1. IrNb in Pmma, Fe_{Nb} center (site 2 of 2), 1 in 12: HSE06 near-Fermi-level density of states (DOS, window half-width ≈ 0.4 eV) 0.591 states/eV per atom, spin polarisation in the vicinity of the Fermi level -3.56 %, largest atomic spin magnetic moment 3.333 Bohr magnetons
2. V2Nb4CN5 in P3m1: AM05 near-Fermi-level density of states (DOS, window half-width ≈ 0.4 eV) 0.363 states/eV per atom
3. AuCu3La2As4 in P-4m2, As_{Cu}^{0} center (4-fold site), 40-atom cell: HSE06 near-Fermi-level density of states (DOS, window half-width ≈ 0.4 eV) 0.237 states/eV per atom
4. CuNbSe2 in P6_3mc: optB88-vdW near-Fermi-level density of states (DOS, window half-width ≈ 0.4 eV) 0.108 states/eV per atom
5. NbTi3Zr2N6 in P3m1: r²SCAN+SOC near-Fermi-level density of states (DOS, window half-width ≈ 0.4 eV) 0.393 states/eV per atom
6. MnMoV2 in Pmma: vdW-DF near-Fermi-level density of states (DOS, window half-width ≈ 0.4 eV) 0.642 states/eV per atom
7. In3Ti5 in P6_3/mcm, Pb_{In} center, 1 in 12: MS0 near-Fermi-level density of states (DOS, window half-width ≈ 0.4 eV) 1.031 states/eV per atom
8. InNi3 in Pm-3m: PBEsol+SOC near-Fermi-level density of states (DOS, window half-width ≈ 0.4 eV) 1.178 states/eV per atom, largest atomic spin magnetic moment 0.228 Bohr magnetons, magnitude of the largest atomic orbital magnetic moment 0.018 Bohr magnetons
9. Hf3AlN in Cmcm, W substituting for Hf (15-fold site), 1 in 18: HSE06 near-Fermi-level density of states (DOS, window half-width ≈ 0.4 eV) 0.339 states/eV per atom
10. Ni4Pd2Pt in R3m, Cu_{Ni} center (next to 6 Ni, 3 Pd and 3 Pt), 25% Cu: PBEsol near-Fermi-level density of states (DOS, window half-width ≈ 0.4 eV) 1.262 states/eV per atom, spin polarisation in the vicinity of the Fermi level -55.72 %, total spin moment m_s of the cell 2.81 Bohr magnetons, largest atomic spin magnetic moment 0.808 Bohr magnetons
11. Hf2S (dihafnium sulfide) in P-3m1, Zr_{Hf} center, 1 in 18: PBEsol near-Fermi-level density of states (DOS, window half-width ≈ 0.4 eV) 0.346 states/eV per atom
12. Al2Ga8Zn in Cmmm: PBEsol near-Fermi-level density of states (DOS, window half-width ≈ 0.4 eV) 0.377 states/eV per atom